amorphous SiO₂ with a methylated surface, used as a model of SiOCH, having 2.8 Si-CH₃ and 1.4 OH per square nanometer, reaction OH* + BuSH → SBu* + H2O (BuSH = butanethiol), A = 1.45 nm² per cell / r2SCAN+rVV10 (remark: one patch of a glass that a learned potential made; the slab may have a lower form) / Bader partial charge on the reacting Si atom in the transition-state structure 3.27 e / Bader partial charge on the reacting O atom in the transition-state structure -1.33 e / Bader partial charge on the reacting S atom in the transition-state structure -0.62 e / Bader partial charge on the reacting H atom in the transition-state structure 0.54 e